Calculated properties

1. AuIn₂ [Fm-3m]: MACE-MPA-0 (machine-learned potential) bulk modulus 52 GPa
2. TlLiTi₄O₈ [F-43m]: MACE-MPA-0 (machine-learned potential) bulk modulus 116 GPa